[r2SCAN] amorphous Ga-Zn oxide (Ga:Zn = 1:1), O atom (bonded to 2 Ga and 1 Zn; 3.31 Å from the defect) at an O vacancy (charge +2; the missing O was bonded to 2 Ga and 1 Zn; nearest metals Ga at 2.0 Å, Ga at 2.1 Å, Zn at 2.5 Å, Ga at 3.3 Å and Ga at 3.4 Å) (remark: such values missed their lab check; a learned potential made the glass): quadrupole coupling C_Q of ¹⁷O = 4.96 MHz, field-gradient asymmetry η = 0.27
[r2SCAN+rVV10 on r2SCAN geometries] TaN in P-6m2, (10-10) cleavage with O replacing N atoms at the fracture plane, WC-type structure, 2.95 O per nm² or 1 per 4 primitive cells of the plane, neutral cell, cut between atomic planes 1.70 Å apart, with N outermost on one side and Ta on the other (remark: not checked against measurements; r2SCAN probably overstates the clean faces' magnetism; the clean faces are a reconstruction, which may need heat to form): change in the relaxed work of separation per O atom (its segregation energy from the crystal to the new surface, negative if it embrittles) = -2.55 eV, relative change in the relaxed work of separation (from the pure crystal's) = -24.5 %, relaxed work of separation (both faces together) = 3.73 J/m²
[dielectric-dependent r2SCAN hybrid on r2SCAN geometries] Si in Fd-3m, positive (interstitial-type) Frank partial with an Zr interstitial, Burgers vector 1/3⟨111⟩, line along ⟨110⟩, fault plane (111), core structure: 5/7 ring, with every atom fourfold, one defect per 15.4 Å of line (remark: the same calculation in r2SCAN missed its lab check): binding energy to the dislocation (positive if they attract, Fermi level at mid-gap, charge 0 at the core and +1 in the bulk) = 1.74 eV
[DD-PBE0 on HSE06 geometries] wurtzite ZnO, Cu_Zn-Mg_Zn, charge +1, spin 1, about C1 symmetry, nucleus: Zn with 4 O at 1.95 to 2.04 Å, 3.31 Å from the atom with the most spin (remark: the isotropic part lacks core polarization): isotropic ⁶⁷Zn hyperfine coupling a = -3.78 MHz, axial ⁶⁷Zn hyperfine coupling b (A∥ = a + 2b) = -0.40 MHz
[ωB97X-D3(BJ)] the gas-phase oxidative addition Mo(EtCp)2 + HCl → MoH(EtCp)2Cl: Cl-H distance (broken bond, in the product) = 2.68 Å, Cl-H Mayer bond order (broken bond, in the product) = 0.00, Mo-Cl distance (new bond in the product) = 2.46 Å, Mo-Cl Mayer bond order (new bond in the product) = 0.81, Mo-H distance (new bond in the product) = 1.65 Å, Mo-H Mayer bond order (new bond in the product) = 0.83
[r2SCAN on HSE06 geometries] zircon-type HfSiO4, Si_Hf-v_O, charge -1, spin 1/2, about C1 symmetry, nucleus: Hf with 7 O at 2.06 to 2.32 Å, 3.92 Å from the atom with the most spin (remark: the isotropic part lacks core polarization): isotropic ¹⁷⁷Hf hyperfine coupling a = 2.54 MHz, axial ¹⁷⁷Hf hyperfine coupling b (A∥ = a + 2b) = 0.72 MHz
[r2SCAN] In-site-doped InP (F-43m) with 6.1×10²⁰ Ca atoms per cm³ (3.12% of that sublattice), periodic array of neutral dopants, at the undoped r2SCAN+rVV10 lattice, no spin-orbit coupling (remark: the same calculation in HSE06 missed its lab check): calculated change in the band gap on doping (between the host-like band edges) = 0.059 eV
[PBEsol] Co impurity in a Σ7 [-111](321) symmetric tilt boundary of FCC Cu, 1.05 solute atoms per nm² (remark: the same calculation in r2SCAN missed its lab check; the solute's site lies off the boundary plane): segregation energy from its most stable site in bulk Cu (negative if bound) (most stable site) = 0.00 eV
[r2SCAN+rVV10] a 3-atom Nb cluster on hydroxylated α-Al2O3(0001), with 15.3 bridging OH per nm², lowest heaped or upright form (remark: may include a change of the surface itself): shortest Nb-Nb distance within the cluster = 2.25 Å, shortest distance to a surface O atom = 2.20 Å, net Bader charge on the cluster = 0.29 e, net Hirshfeld spin moment on the cluster = 1.0 μB, adhesion energy against the free cluster frozen in this shape (positive if bound) = 2.43 eV
[r2SCAN] Ir interstitial in a-Si4O5N2, charge +1, mean over cells' lowest sites (remark: a learned potential made the glass): Bader charge of Ir = 0.16 e, net spin moment = 2 μB
[transition-state theory on r2SCAN+rVV10] (100) germanium with a 2×1 dimer reconstruction and every dimer atom singly Br-terminated, etch step (*Ge)2GeBr2 + HCl(g) → (*Ge)GeBr2Cl + *GeH (HCl breaking the Ge-Ge back bond; once the site has reacted with 1 Br2), 1.28 nm² cell (remark: this method missed its lab check on barriers; includes the strain of a crowded layer; one ligand starts as a bridge to another atom; other bonds change too): log10 of the rate of crossing the barrier in s⁻¹ (from the gas at 1 Torr, per free site, 25 °C) = -13.3, log10 of the rate of crossing the barrier in s⁻¹ (from the gas at 1 Torr, per free site, 250 °C) = -6.3, log10 of the rate of crossing the barrier in s⁻¹ (from the gas at 1 Torr, per free site, 600 °C) = -2.4
[LAK on r2SCAN geometries] a-InZnO (In:Zn = 1:3), O atom (bonded to 2 In and 2 Zn; 3.28 Å from the defect) at an O vacancy with one H 4.1 Å away (charge -1; as H on metal; the missing O was bonded to 1 In and 3 Zn; the metals nearest to the vacant site are In at 1.4 Å, Zn at 1.8 Å, Zn at 2.1 Å, Zn at 2.7 Å and Zn at 3.3 Å) (remark: such values missed their lab check; a learned potential made the glass; it may ionize in a larger cell; metals trap two of the electrons, and in HSE06 such forms are almost never as stable as charge +1; the sign means little, as η is near 1): quadrupole coupling C_Q of ¹⁷O = 2.31 MHz
[r2SCAN+rVV10] shorted metal-ferroelectric-metal structure of Pca2_1 ZrO2(111) with Ru(0001) as top and bottom electrodes, 6 cation planes thick, hcp Ru strained to fit the film, abrupt single-domain model, polarization counted from cubic fluorite, with 1/2 O added and 1/2 H added for each outermost cation at its top interface, polarized toward the top interface (remark: not checked against measurements): out-of-plane zero-field polarization of the structure in the film's middle (counted from cubic fluorite) = 40.3 μC/cm², electric displacement field in the film's middle = 42.3 μC/cm², out-of-plane strain in the film's middle (relative to the bulk at the same in-plane lattice) = -0.2 %, mean out-of-plane polar cation-anion offset in the bulk = 0.17 Å
[PBEsol on r2SCAN geometries] MoN in Pnma, In on N's site, rich limits set by the pure elements or spontaneous vacancies, ignoring other compounds (remark: not checked against measurements; the perfect host can distort, which makes this less sure): solution energy (Mo-rich, In from bulk In) = 7.96 eV, solution energy (N-rich, In from bulk In) = 9.03 eV
[optB88-vdW//rev-vdW-DF2] dissociation of adsorbed CH3CH2I into CH2CH2I* and H* on Ru(0001) bearing 1.3 1,5-cyclooctadiene per nm², 1.59 nm² cell, cod: 1,5-cyclooctadiene (remark: the same calculation in rev-vdW-DF2 missed its lab check on clean surfaces' barriers; the saddle is mainly another motion than the bond's breaking; a reactant or product has no intact minimum; further bonds break past the saddle): activation barrier from the adsorbed reactant = 0.10 eV
[r2SCAN ΔSCF on r2SCAN+rVV10 geometries] clean monoclinic HfO2(001) surface, N atom (bonded to 2 C and Hf, and to Hf of the surface; N-C 1.47 Å, N-Hf 2.29 Å, N-surface Hf 2.22 Å) of intact adsorbed HfCp(NMe2)3, coverage 0.95 per nm² (remark: its lab check passed, but had no case like this; the surface is metastable, as it has a lower form; partly dissociated, with a bond stretched by over 18%; a bond of the surface opens): core-level N 1s binding energy (from the vacuum level of the adsorbate-free surface, calibrated to one measured line) = 403.20 eV
[r2SCAN on r2SCAN+rVV10 geometries] clean (0001) surface of β-Si3N4, F atom (bonded to C, and to Si of the surface) of intact adsorbed CHF3, coverage 0.67 per nm² (remark: the surface is metastable, as it has a lower form; at best metastable, as a reacted form is lower): Bader charge of F (ground state) = -0.71 e
[r2SCAN] rhombohedral LaAlO3 in R-3c, Mn on Al's site, in its lowest form at each charge (remark: rough, as the host's stress is far from linear; the supercell may bias an open shell's anisotropy; not checked against measurements): slope of the formation energy with tensile biaxial strain in the (001) plane (charge 0) = -122 meV/%, slope of the formation energy with tensile strain under uniaxial stress along [100] (charge 0, minimum over orientations) = -40 meV/%, slope of the formation energy with tensile strain under uniaxial stress along [100] (charge 0, maximum over orientations) = -13 meV/%
[transition-state theory with Eckart tunneling on ωB97M-V//ωB97X-D3(BJ)] the gas-phase protolysis Sn(CH3O)2Cl2 + CH3OH → Sn(CH3O)3Cl + HCl (remark: this method missed its lab check on rates): log10 of the reaction probability per collision (100 °C, high-pressure limit) = -11.2, log10 of the reaction probability per collision (200 °C, high-pressure limit) = -10.0, log10 of the reaction probability per collision (300 °C, high-pressure limit) = -9.2, log10 of the reaction probability per collision (400 °C, high-pressure limit) = -8.6
[r2SCAN] a-Ga2O3, 13 O atoms (those within 4 Å of the defect) at an O vacancy (charge +2; the missing O was bonded to 3 Ga; nearest metals Ga at 2.3 Å, Ga at 2.3 Å, Ga at 2.5 Å, Ga at 3.1 Å and Ga at 3.1 Å) (remark: not checked against measurements; a learned potential made the glass; without the cell's charged background, about 0.2 eV higher per unit of positive charge): mean initial-state O 1s binding-energy shift (relative to the same atoms without the defect) = 0.64 eV
[optB88-vdW//rev-vdW-DF2] SiH4* → SiH3* + H* on Co/Si-terminated CoSi(100) with 3.2 Me-amd per nm², 1.56 nm² cell, Me-amd: N,N'-dimethylacetamidinate (remark: not checked against measurements; it may split as it lands; the layer rearranges into a lower form than its reference; the layer has a lower arrangement that the search missed): reaction energy (each species adsorbed separately) = -0.33 eV
[PBE0-D3(BJ)//ωB97X-D3(BJ)] gas-phase ligand-exchange reaction SiHCl3 + SiH4 → SiH2Cl2 + SiH3Cl (remark: not checked against measurements): activation enthalpy at 298 K (from separated reactants, singlet path) = 173.3 kJ/mol
[transition-state theory with Eckart tunneling on ωB97M-V//ωB97X-D3(BJ)] the gas-phase oxidative addition Rh(acac)(cod) + CH3OH → RhH(CH3O)(acac)(cod), acac: acetylacetonate, cod: 1,5-cyclooctadiene (remark: this method missed its lab check on rates; may be far slower at low pressure): log10 of the rate constant in cm³ molecule⁻¹ s⁻¹ (100 °C, high-pressure limit) = -37.4, log10 of the rate constant in cm³ molecule⁻¹ s⁻¹ (200 °C, high-pressure limit) = -32.7, log10 of the rate constant in cm³ molecule⁻¹ s⁻¹ (300 °C, high-pressure limit) = -29.6, log10 of the rate constant in cm³ molecule⁻¹ s⁻¹ (400 °C, high-pressure limit) = -27.3
[PBEsol] interfacial diffusion of Mo at the Cu(111)/β-Si3N4(0001) coincidence interface, matched at 9:1 surface cells, rotated by 0°, Si3N4 strained by -0.3% and -0.3% (remark: the same calculation in r2SCAN missed its lab check; an idealized interface): activation energy including any defect formation (along [-101]) = 1.94 eV, activation energy including any defect formation (along [1-21]) = 1.94 eV, activation energy in the easiest direction minus the bulk's = -0.23 eV, activation energy in the easiest direction minus the bulk's, plus the segregation energy = -0.70 eV